ZnO, La_Zn center, charge state +1, free-carrier scattering neglected, defect concentration 1 × 10²⁰ cm⁻³, directionally averaged by r²SCAN + T-matrix and Boltzmann transport (remark: this method missed its lab check on dopants that give free carriers) -> lattice thermal conductivity at 300 K with defect scattering from the mass difference only 36.9 W/m·K
3C-SiC (F-43m), H on C's site, charge +1, H relaxed off the site, like an interstitial beside a vacancy, no free-carrier scattering, 1e20 defects/cm³ by HSE06 (partly with r²SCAN force constants) + T-matrix and Boltzmann transport (remark: the same calculation in r2SCAN missed its lab check on dopants that give free carriers; the defect's scattering is probably a little low; may not be converged in the phonon mesh; from a small supercell, whose images affect the defect strongly) -> LTC at 300 K with the defect modelled solely by changes in interatomic force constants 176 W/m·K
alpha-Al2O3 (R-3c), Ta_Al center, charge state +2, free-carrier scattering neglected, directionally averaged by HSE06 (partly with r²SCAN force constants) + T-matrix and Boltzmann transport (remark: the same calculation in r2SCAN missed its lab check on dopants that give free carriers; the defect's scattering is probably a little low; may not be converged in the phonon mesh) -> lattice thermal conductivity (LTC) with 1 × 10^17 defects/cm^3 at T = 300 K 37.3 W/m·K, κL at 300 K with 1 × 10¹⁸ defects/cm³ 36.9 W/m·K, lattice heat conductivity for 1 × 10¹⁹ defects per cubic centimeter at 300 K 34.2 W/m·K, lattice contribution to the thermal conductivity at 300 K with 1 × 10²⁰ defects per cm³ 24.3 W/m·K, kL (300 K, defect conc. 1e21 cm⁻³) 9.95 W/m·K
cubic BN, Co_B center, net charge: -1, unpaired electrons: 3, free-carrier scattering omitted by PBEsol (partly with r²SCAN force constants) + T-matrix and Boltzmann transport (remark: the same calculation in r2SCAN missed its lab check on dopants that give free carriers; the defect's scattering is probably a little low; leaves out scattering by the defect's spin or reorientation) -> lattice thermal conductivity (LTC) with 1 × 10^17 defects/cm^3 at T = 300 K 864 W/m·K, κL at 300 K with 1 × 10¹⁸ defects/cm³ 833 W/m·K, lattice heat conductivity for 1 × 10¹⁹ defects per cubic centimeter at 300 K 690 W/m·K, lattice contribution to the thermal conductivity at 300 K with 1 × 10²⁰ defects per cm³ 360 W/m·K, kL (300 K, defect conc. 1e21 cm⁻³) 113 W/m·K
Ge, Ga_Ge center, N_defect = 1e20 cm^-3, charge state -1, free-carrier scattering omitted by HSE06 (partly with r²SCAN force constants) + T-matrix and Boltzmann transport (remark: the same calculation in r2SCAN missed its lab check on dopants that give free carriers) -> phonon thermal conductivity at 300 K with mean free paths limited to 20 nm by boundary scattering 8.50 W/m·K, phonon thermal conductivity at 300 K with mean free paths limited to 100 nm by boundary scattering 19.2 W/m·K, phonon thermal conductivity at 300 K with mean free paths limited to 1000 nm by boundary scattering 36.4 W/m·K
AlN, Mn_i center, charge state +1, free-carrier scattering neglected, defect concentration 1 × 10²⁰ cm⁻³, directionally averaged by r²SCAN + T-matrix and Boltzmann transport (remark: this method missed its lab check on dopants that give free carriers; the defect's scattering is probably a little low) -> phonon thermal conductivity at 300 K with mean free paths limited to 20 nm by boundary scattering 29.1 W/m·K, phonon thermal conductivity at 300 K with mean free paths limited to 100 nm by boundary scattering 63.3 W/m·K, phonon thermal conductivity at 300 K with mean free paths limited to 1000 nm by boundary scattering 115 W/m·K
InP, Cu_In center, N_defect = 1e20 cm^-3, charge state -2, free-carrier scattering omitted by PBEsol (partly with r²SCAN force constants) + T-matrix and Boltzmann transport (remark: the same calculation in r2SCAN missed its lab check on dopants that give free carriers; the defect's scattering is probably a little low; the change in the bonds probably reaches beyond the atoms calculated) -> phonon thermal conductivity at 300 K with mean free paths limited to 20 nm by boundary scattering 3.87 W/m·K, phonon thermal conductivity at 300 K with mean free paths limited to 100 nm by boundary scattering 8.87 W/m·K, phonon thermal conductivity at 300 K with mean free paths limited to 1000 nm by boundary scattering 19.0 W/m·K
beta-Ga2O3 (C2/m), interstitial Fe, charge +1, 3 unpaired electrons, no free-carrier scattering, 1e20 defects/cm³, axes b < c < a by HSE06 (partly with r²SCAN force constants) + T-matrix and Boltzmann transport (remark: the same calculation in r2SCAN missed its lab check on dopants that give free carriers; the defect's scattering is probably a little low; leaves out scattering by the defect's spin or reorientation; rough, as an atom is too loosely held to be harmonic) -> lattice thermal conductivity along the a axis at 300 K 9.42 W/m·K, κL along b at 300 K 14.9 W/m·K, κ_lat normal to the ab plane at 300 K 12.9 W/m·K